amorphous SiO2 surface with 4.1 OH groups per nm², loss peak (mostly the antisymmetric C-H stretch of CH3 bonded to N) in the infrared difference spectrum (after less before, reacting groups only, field normal to the surface, 20 cm-1 line width) of the step O-H* + (O)2Hf(NEtMe)2* → (O)3Hf(NEtMe)* + HNEtMe (earlier: Hf(NEtMe)4 binds at O-H and loses NEtMe as HNEtMe, then the grafted group loses NEtMe as HNEtMe to another O-H), 1.5 nm² cell / r²SCAN+rVV10 (remark: not checked against measurements; one small patch, and a learned potential made the glass; the product may have lower forms) / magnitude of the negative IR difference peak per cell, as the intensity of one line of equal height: 7.5 km/mol
(0001)-oriented β-Si3N4 with 6.0 NH2 and 6.0 NH surface species per nm², loss peak (mostly the scissor of NH2 bonded to Si) in the infrared difference spectrum (after less before, reacting groups only, field normal to the surface, 20 cm-1 line width) of the step N-H* + B2H6 → N-B2H5* + H2, 1.5 nm² cell / r²SCAN+rVV10 (remark: not checked against measurements; the product may have lower forms) / magnitude of the negative IR difference peak per cell, as the intensity of one line of equal height: 30 km/mol
amorphous Al2O3 surface with 7.2 OH groups per nm², loss peak (mostly the O-H stretch of OH bonded to Al; the lower in wavenumber of 2 such) in the infrared difference spectrum (after less before, reacting groups only, field normal to the surface, 20 cm-1 line width) of the step O-H* + HfCl4 → O-HfCl3* + HCl, 1.1 nm² cell / r²SCAN+rVV10 (remark: not checked against measurements; one small patch, and a learned potential made the glass; other bonds also changed, which the equation doesn't show; the product may have lower forms) / magnitude of the negative IR difference peak per cell, as the intensity of one line of equal height: 26 km/mol